amorphous Ga2O3, O atom (bonded to 3 Ga; 3.65 Å from the defect) at an O vacancy (charge 0; the missing O was bonded to 3 Ga; nearest metals Ga at 1.4 Å, Ga at 1.5 Å, Ga at 2.3 Å, Ga at 3.2 Å and Ga at 3.6 Å) by r²SCAN (remark: not checked against measurements; a learned potential made the glass; with the core hole its sign may differ) => initial-state contribution to the O 1s binding energy shift from the average over O atoms in the defect-free film -0.10 eV, O 1s binding energy shift in the initial-state approximation, relative to the same atom without the defect -0.22 eV
gas-phase dissociation CoMe → Co + CH3 by CCSD(T)//ωB97X-D3(BJ) (remark: not checked against measurements; spin-contaminated) => BDE at 0 K 2.55 eV
amorphous In-Ga-O with In:Ga = 3:1, O atom (bonded to 2 In and 1 Ga at 1.88 to 2.10 Å), quenched, defect-free, sample ID 4 by HSE06 on r2SCAN geometries (remark: such values missed their lab check; a learned potential made the glass) => nuclear quadrupole coupling constant C_Q of ¹⁷O 6.45 MHz
AsGa (space group F-43m, no. 216), As-site O in the core of the 30° As-core Shockley partial, Burgers vector 1/6⟨112⟩, line along ⟨110⟩, glide plane (111), core structure: glide set, with its core atoms paired along the line, one defect per 16.0 Å of line by HSE06 on r2SCAN geometries (remark: not checked against measurements) => lowest-formation-energy charge state in the dislocation core, EF at midgap -1 e, equilibrium charge state q in the bulk for EF = E_VBM + Eg/2 1 e, charge transition level ε(+1/-1) in the bulk, relative to the VBM 0.96 eV
bond scission of adsorbed SiIOH that gives OH* and SiI* on Si-terminated WSi2(112) with the tetragonal crystal structure by r2SCAN+rVV10//rev-vdW-DF2 (remark: the same calculation in rev-vdW-DF2 missed its lab check) => reaction barrier measured from the adsorbed reactant 0.46 eV
reaction of adsorbed Al(CH3)2 with adsorbed WCl5 to form adsorbed Al(CH3)2Cl and WCl4 on W(110) by harmonic transition-state theory on optB88-vdW//rev-vdW-DF2 (remark: the same calculation in rev-vdW-DF2 missed its lab check on barriers; close to its periodic image, so may depend on the cell's size; only an estimate, as no saddle converged; further bonds break past the saddle) => log10 of the forward reaction rate per site in s⁻¹ at unit coverages and 200 °C 11.2, log10 of the forward reaction rate per site in s⁻¹ at unit coverages and 300 °C 11.4, log10 of the forward reaction rate per site in s⁻¹ at unit coverages and 400 °C 11.5, log10 of the reverse rate constant in s⁻¹ at 300 °C, per site at unit coverages 6.7
Ir2P (space group Fm-3m, no. 225) by r2SCAN + Boltzmann transport with electron-phonon scattering (remark: this method missed its lab check on Hall coefficients for a constant mean free path; the lattice has imaginary phonons at 295 K in one or more functionals) => low-field Hall coefficient R0 at T = 295 K 1.94 ×10⁻¹⁰ m³/C, phonon-limited μH(295 K) 51 cm²/Vs
gaseous OsCl3, name: osmium trichloride by ωB97M-V//ωB97X-D3(BJ) => Os 5d contribution to the hole orbital after ionisation without geometry relaxation 80 %, Os 6s contribution to the hole orbital after ionisation without geometry relaxation 18 %, root-mean-square (RMS) radius of the orbital from which the electron is removed in vertical ionization 1.2 Å
CHC(O)CH2O* dissociation to CHC(O)CHO* + H* at the (111) surface of copper by rev-vdW-DF2 (remark: this method missed its lab check) => reaction barrier measured from the adsorbed reactant 1.12 eV
gas-phase reaction GeCl3(OPh) → GeCl3 + OPh by a collision-limit estimate on CCSD(T)//PBE0-D3(BJ) (remark: not checked against measurements) => upper-bound log10 k(p→∞) at 200 °C, with k in s⁻¹ -12.6, upper-bound log10 k(p→∞) at 300 °C, with k in s⁻¹ -6.9, upper-bound log10 k(p→∞) at 400 °C, with k in s⁻¹ -2.9
hydroxylated (-111) face of monoclinic-phase HfO2 bearing 2.3 terminal and 2.3 bridging OH groups per square nanometer, Si atom (bonded to 4 F, and to 2 O of the surface) of intact adsorbed SiF4, 0.76 nm⁻² coverage by PBEsol ΔSCF on r2SCAN+rVV10 geometries (remark: its lab check passed, but had no case like this) => binding energy Eb of the silicon 2p3/2 level with respect to the vacuum level of the surface without adsorbates (calibrated to one measured line) 108.12 eV
Ti(OiPr)4 adsorbed on fluorinated wurtzite ZnO(10-10), with 11.9 F per nm², molecularly adsorbed at 0.50 per nm² by HSE06-D3//r2SCAN+rVV10 (remark: not checked against measurements; the surface is metastable, as it has a lower form; a bond of the surface opens) => ΔE_ads (negative means binding) -2.20 eV